Calculated properties

cubic dysprosia, interstitial N atom by DD-RSH-CAM (remark: a lower state may be missing; the guest may have taken a host atom's site; the host's gap may be too wide; this method missed its lab check; 4f levels left out) → transition level above valence band (-1/-3) 4.57 eV, transition level below conduction band (-1/-3) 2.17 eV
a-Si$_3$N$_4$ surface at coverages of 4.3 nm⁻² for NH$_2$ and 4.3 nm⁻² for NH, surface Si atom (bonded to 4 N; 3.5 Å below the adsorbate-free surface's top heavy atom) beside reacted InMe3 (split into C2H6In (on N) and CH3 (on Si)), adsorbed at an areal density of 0.86/nm² by HSE06 ΔSCF on r2SCAN+rVV10 geometries (remark: its lab check passed, but had no case like this; one small patch, and a learned potential made the glass; the surface is metastable, as it has a lower form; other products may be lower) → core-level Si 2p3/2 binding energy (from the vacuum level of the adsorbate-free surface, calibrated to one measured line) 105.26 eV, core-level Si 2p3/2 binding-energy shift (relative to the substrate's own line) -0.01 eV
polar o-Hf$_{0.5}$Zr$_{0.5}$O$_2$ with 6.25% of the cations replaced by Al and 1.56% of the O sites left vacant as compensation, in-plane cell vectors of the polar phase's (001) plane scaled by -1% biaxial strain, own orientation of lowest energy, one special quasi-random Hf$_{15}$Zr$_{15}$Al$_2$O$_{63}$ cell by r2SCAN (remark: not checked against measurements) → shortest edge of the pseudocubic cell 4.980 Å, middle edge of the pseudocubic cell 5.094 Å, longest edge of the pseudocubic cell 5.208 Å
c-boron nitride, Ta incorporated on the B sublattice by r2SCAN → Bader charge of the Ta atom (defect charge +2) 2.54 e, Bader charge of the Ta atom (defect charge +1) 2.17 e, Bader charge of the Ta atom (defect charge 0) 1.75 e
carbon (space group Fd$\bar{3}$m), substitutional Cu impurity, total spin moment of 2 μB in the +1 charge state and 3 μB in the 0 charge state by HSE06 (remark: the spin is unsure; such barriers missed their lab check, and real ones can be far lower) → Marcus capture barrier (hole capture at charge 0) 0.64 eV
gallium(III) arsenide (space group F$\bar{4}$3m), Mg on Ga's site at the Ga core of the 30° Shockley partial, Burgers vector 1/6⟨112⟩, line along ⟨110⟩, glide plane (111), core structure: glide set, with its core atoms paired along the line, one defect per 16.0 Å of line by HSE06 on r2SCAN geometries (remark: not checked against measurements) → most stable charge state (at the core, Fermi level at mid-gap) -1 e, most stable charge state (in the bulk, Fermi level at mid-gap) -1 e
Zr$_5$Pd$_9$P$_7$ (space group Amm2), r2SCAN-relaxed structure, a < c < b by HSE06 + Boltzmann transport with a constant mean free path (remark: not checked against measurements) → transverse orbital magnetoresistance Δρ/ρ (averaged over three axes, with field times mean free path at 100 T nm) 2.6 %, transverse orbital magnetoresistance Δρ/ρ (averaged over three axes, with field times mean free path at 1000 T nm) 70 %, longitudinal orbital magnetoresistance Δρ/ρ (averaged over three axes, with field times mean free path at 100 T nm) 1.1 %, longitudinal orbital magnetoresistance Δρ/ρ (averaged over three axes, with field times mean free path at 1000 T nm) 21 %
metal-insulator-metal stack (amorphous HfO$_2$, TiN(001) electrodes, O excess of 5.2 atoms/nm²), Ti atom (bonded to 5 O at 1.77 to 2.49 Å and 1 N at 2.23 Å; bonded to the added O; 2.0 Å into the amorphous HfO2 from the electrode's outer plane) at interstitial O (1.5 Å into the amorphous HfO2 from the electrode's outer plane) in a stack by LAK ΔSCF on r2SCAN geometries (remark: atoms' shifts narrowly missed their lab check; one small model of the interface; the stack has a lower, rebuilt form; includes a wider rearrangement of the stack; atoms move off their sites; a final state screened by an electron from the metal, up to 1 eV under the poorly screened one) → core-level Ti 2p binding-energy shift (relative to the same atom without the defect) 0.78 eV
WOF$_4$···SiH$_2$ reactant complex on the gas-phase insertion pathway to WO(SiH$_2$F)F$_3$, singlet spin state by PW6B95-D3(BJ)//ωB97X-D3(BJ) (remark: not checked against measurements) → enthalpy at 298 K relative to the separated reactants -39.7 kJ/mol
silicon, substitutional Ni impurity, charge +1, spin 1/2, about C3v symmetry, nucleus: Si with 1 Ni at 2.28 Å and 3 Si at 2.36 Å, 2.28 Å from the atom with the most spin by HSE06 (remark: sensitive to the k-mesh; the isotropic part lacks core polarization) → isotropic ²⁹Si hyperfine coupling a -117 MHz, axial ²⁹Si hyperfine coupling b (A∥ = a + 2b) -30.3 MHz
CH$_3$NH$_2$* → CH$_3$* + NH$_2$* on Al/Ni-terminated NiAl(110) by harmonic transition-state theory on rev-vdW-DF2 (remark: this method missed its lab check on barriers) → log10 of the forward rate constant in s⁻¹ (200 °C) -7.2, log10 of the forward rate constant in s⁻¹ (300 °C) -3.3, log10 of the forward rate constant in s⁻¹ (400 °C) -0.6, log10 of the backward rate constant in s⁻¹ (300 °C, per site at unit coverages) -0.9, log10 of the reaction probability per collision from the gas (300 °C) -11.1
gaseous In(OH2)⁺, singlet, cation of: aquaindium by ωB97X-D3(BJ) → Hirshfeld charge on the In atom 0.79 e, Hirshfeld charge on the aqua ligand 0.21 e
the gas-phase reaction GaMe(OH)2 → Ga(OH)2 + Me by a collision-limit estimate on PBE0-D3(BJ) (remark: not checked against measurements) → log10 of an upper bound on the high-pressure rate constant in s⁻¹ (200 °C) -16.3, log10 of an upper bound on the high-pressure rate constant in s⁻¹ (300 °C) -10.3, log10 of an upper bound on the high-pressure rate constant in s⁻¹ (400 °C) -6.2
O/W(110) at a coverage of 3.5 atoms/nm², recoil ejection of O from the surface, one trajectory with 7.79 eV imparted along the outward normal to the topmost atom, O, held to the surface by 3 O-W bonds, 0.85 nm² surface cell at 0 K by r2SCAN molecular dynamics → magnetic moment within the O's atomic spheres (at 5.76 fs) 0.00 μB, magnetic moment within the O's atomic spheres (at 12.8 fs) 0.00 μB, magnetic moment within the O's atomic spheres (at 22.95 fs) 1.08 μB, magnetic moment within the O's atomic spheres (at 34.67 fs) 1.28 μB, magnetic moment within the O's atomic spheres (at 52.25 fs) 1.38 μB, magnetic moment within the O's atomic spheres (at 73.25 fs) 1.44 μB
Pbcn TiO$_2$ (001) slab model (α-PbO$_2$ prototype, 7 cation layers, no substrate), hkl relative to a 4.5 Å × 5.5 Å × 4.9 Å cell, unpassivated by one-shot HSE06 on r2SCAN+rVV10 orbitals and geometries (remark: not checked against measurements) → surface energy (mean of both faces) 1.18 J/m2
monoclinic HfO2 (space group P21/c), C on O's site, on the O site with 4 Hf neighbours at a mean 2.20 Å, net spin 1 μB at charge +1 and 0 μB at charge 0, in a metastable form at charge +1 by HSE06 (remark: one charge is never the lowest (negative U); such values missed their lab check) → emission width at 0 K (electron capture at charge +1) 0.52 eV